Simulation summary

Compound, Symmetry, System, Functional, Remark, Result
Mo-O bond breaking by H3PO4(aq) in MoO3 modeled as a MoO2(OH)-OMoO2OH cluster, -, "1 M etchant, 2 more waters treated explicitly, bond from the metal to the incoming group forms first", PBE0-D3(BJ)/SMD//B3LYP-D4, "this method missed its lab check; includes the metal's uptake of water; the metal may hold too few waters; forms with a further bridge, which can be much lower, were left out", "Gibbs energy of the reactant complex relative to the separated reactants (25 °C) 3.4 kJ/mol; Gibbs energy of the first transition state relative to the separated reactants (Mo-O forms and H transfer, 25 °C) 30.5 kJ/mol; Gibbs energy of the first intermediate relative to the separated reactants (with the bond whole and a new group other than water on the metal, 25 °C) -12.6 kJ/mol; Gibbs energy of the second transition state relative to the separated reactants (H transfer, 25 °C) 14.2 kJ/mol; Gibbs energy of the second intermediate relative to the separated reactants (with the bond whole and a new group other than water on the metal, 25 °C) 11.3 kJ/mol; Gibbs energy of the third transition state relative to the separated reactants (Mo-O breaks, 25 °C) 6.1 kJ/mol"
silicon carbide (SiC), "P63mc, hexagonal", "boron interstitial at the 90-degree Si-core basal-plane Shockley partial, 4H polytype, Burgers vector 1/3⟨1-100⟩, line along ⟨11-20⟩, glide plane (0001), core structure: glide set, with the double-period reconstruction, one defect per 12.3 Å of line", HSE06 on r2SCAN geometries, not checked against measurements, "transition level above the bulk valence band (+2/+1, in the bulk) 1.48 eV; transition level above the bulk valence band (+1/-1, in the bulk) 2.61 eV"
isolated slab with 6 metal-atom layers built from bulk non-polar Pbcn ZrO2 in the (010) orientation, -, "indexed with a = 5.0 Å, b = 5.6 Å, c = 5.2 Å, coverage of 1 H2O per 26 Å² on each surface", one-shot HSE06 on r2SCAN+rVV10 orbitals and geometries, not checked against measurements; the Pbcn crystal isn't quite a minimum; it may have no barrier to the lower form; only metastable, energy relative to the bulk monoclinic (P21/c) phase and free H2O at 0 K 247.3 meV per cation
a-InZnO (In:Zn = 1:1), -, "O atom (bonded to 4 In; 3.90 Å from the defect) at an O vacancy holding two H (charge +2; as one H on metal and a hydroxyl; the missing O was bonded to 3 In and 1 Zn; nearest metals Zn at 1.8 Å, In at 2.2 Å, In at 2.3 Å, In at 2.8 Å and In at 3.0 Å)", DFT-r2SCAN, "such values missed their lab check; a learned potential made the glass; the sign means little, as η is near 1", quadrupole coupling C_Q of ¹⁷O 1.68 MHz; field-gradient asymmetry η 0.90
divanadium nitride (V2N), "P-31m, trigonal", Na at an interstitial site (Na_i), DFT-r2SCAN, not checked against measurements, solution energy (against bulk Na) 7.21 eV
amorphous In-Ga-Zn oxide (In:Ga:Zn = 1:1:2), -, "O atom (bonded to 2 In and 2 Zn; 3.05 Å from the defect) at an O vacancy holding two H (charge +2; as one H on metal and a hydroxyl; the missing O was bonded to 1 In, 1 Ga and 2 Zn; nearest metals Zn at 2.0 Å, Zn at 2.0 Å, In at 2.2 Å, Ga at 2.4 Å and Zn at 3.4 Å)", DFT-r2SCAN, such values missed their lab check; a learned potential made the glass, quadrupole coupling C_Q of ¹⁷O -2.79 MHz; field-gradient asymmetry η 0.45
Ge-Ge bond cleavage by HF in the germanium cluster model Ge(GeH3)(OH)F-GeH3 in water, -, "explicit solvation by 3 further H2O, 1 mol dm⁻³ etchant, by an associative mechanism", LC-ωPBE-D3(BJ)/SMD//B3LYP-D4, this method missed its lab check, "Gibbs energy of the reactant complex relative to the separated reactants (25 °C) 22.4 kJ/mol; Gibbs energy of the first intermediate relative to the separated reactants (adduct, 25 °C) 36.2 kJ/mol; Gibbs energy of the second transition state relative to the separated reactants (Ge-Ge breaks, 25 °C) 158.2 kJ/mol; Gibbs energy of the second intermediate relative to the separated reactants (with the bond broken and a new group on the center, 25 °C) 144.4 kJ/mol; Gibbs energy of the product complex relative to the separated reactants (25 °C) 5.3 kJ/mol"
a-InGaO (In:Ga = 1:5), -, "O atom (bonded to 4 Ga; 3.44 Å from the defect) at interstitial H (charge -1; as a hydroxyl; nearest metals Ga at 2.4 Å, Ga at 2.5 Å, Ga at 2.5 Å, Ga at 2.7 Å and Ga at 2.8 Å)", LAK on r2SCAN geometries, "such values missed their lab check; a learned potential made the glass; metals trap two of the electrons, and in HSE06 such forms are almost never as stable as charge +1", quadrupole coupling C_Q of ¹⁷O -2.67 MHz
O adatom on Mo(321) precovered with 10.8 F atoms per nm², -, 1.11 nm² surface supercell, RPBE//rev-vdW-DF2, the same calculation in rev-vdW-DF2 missed its lab check on clean surfaces, formation energy (against H2O(g) and H2(g)) -0.68 eV; change in adsorption energy from the clean surface (positive if weaker) 0.74 eV
the reaction SiCl4* → SiCl3* + Cl* on Rh(100), -, -, harmonic transition-state theory on r2SCAN+rVV10//rev-vdW-DF2, the same calculation in rev-vdW-DF2 missed its lab check on barriers; the saddle is mainly another motion than the bond's breaking; further bonds break past the saddle, "log10 of the forward rate constant in s⁻¹ (200 °C) 11.7; log10 of the forward rate constant in s⁻¹ (300 °C) 11.8; log10 of the forward rate constant in s⁻¹ (400 °C) 11.9; log10 of the backward rate constant in s⁻¹ (300 °C, per site at unit coverages) -9.8; log10 of the reaction probability per collision from the gas (300 °C) 0.0"
monoclinic HfO2, P21/c, "Sc on Hf's site next to W on Hf's site, charge +2, spin 1/2, about C1 symmetry, nucleus: O with 3 Hf at 2.04 to 2.18 Å, 2.74 Å from the atom with the most spin", r2SCAN on HSE06 geometries, -, net spin on the atom (in its Voronoi cell) 0.072 electrons
platinum dialuminide (PtAl2), "Fm-3m, cubic", "Na diffusion via vacancies, Al-site substitutional–vacancy pair, vacancy also on the Al site", RPBE on r2SCAN geometries, not checked against measurements; activation energies built on it missed their lab check, migration barrier (in all three dimensions) 0.88 eV; top of the highest hop in which the guest moves (above the lowest guest-vacancy pair) 0.88 eV
gas-phase protolysis TiCpCl3 + CH3OH → Ti(CH3O)Cl3 + CpH, -, -, transition-state theory with Eckart tunneling on PBE0-D3(BJ)//ωB97X-D3(BJ), "the same calculation in ωB97M-V missed its lab check on rates; part of the path wasn't followed, so the barrier may be higher", "log10 of the rate constant in cm³ molecule⁻¹ s⁻¹ (100 °C, high-pressure limit) -28.0; log10 of the rate constant in cm³ molecule⁻¹ s⁻¹ (200 °C, high-pressure limit) -25.4; log10 of the rate constant in cm³ molecule⁻¹ s⁻¹ (300 °C, high-pressure limit) -23.6; log10 of the rate constant in cm³ molecule⁻¹ s⁻¹ (400 °C, high-pressure limit) -22.3"
RhSi, Pnma, "Na migration by the vacancy mechanism, on Si's site, paired with a vacancy of Si, axes b < a < c", DFT-r2SCAN, -, Bader charge of Na (at the transition state) 0.74 e; magnetic moment of Na (at the transition state) 0 μB; relaxation volume (at the transition state) 4.1 Å³; shortest Na-Rh distance (at the transition state) 2.45 Å; shortest Na-Si distance (at the transition state) 2.52 Å
a-InGaZnO (In:Ga:Zn = 5:1:6), -, "O atom (bonded to 4 Zn; 2.79 Å from the defect) at an O vacancy holding one H (charge +1; as H on metal; the missing O was bonded to 2 In and 2 Zn; nearest metals In at 1.8 Å, In at 2.1 Å, Zn at 2.4 Å, Zn at 2.7 Å and Zn at 2.9 Å)", DFT-r2SCAN, "not checked against measurements; a learned potential made the glass; includes a lasting rearrangement of the glass; without the cell's charged background, about 0.2 eV higher per unit of positive charge; with the core hole its sign may differ", initial-state O 1s binding-energy shift (relative to its element's mean in the defect-free film) -0.27 eV; initial-state O 1s binding-energy shift (relative to the same atom without the defect) 0.11 eV
o-Hf0.5Zr0.5O2(100) on a-SiO2, -, O atom (bonded to 2 Si at 1.62 to 1.63 Å with an angle of 143°; 5.2 Å from the defect's centre; 4.5 Å into the amorphous SiO2 from the other interface) at an O vacancy (charge 0; 4.6 Å into the amorphous SiO2 from the interface) in a stack, PBEsol ΔSCF on HSE06 geometries, atoms' shifts narrowly missed their lab check; one small model of the interface; the alloy is an ordered stand-in, core-level O 1s binding-energy shift (relative to the same atom without the defect) -0.03 eV; initial-state part of the O 1s shift (relative to the same atom without the defect) -0.06 eV; final-state (screening) part of the O 1s shift (relative to the same atom without the defect) 0.03 eV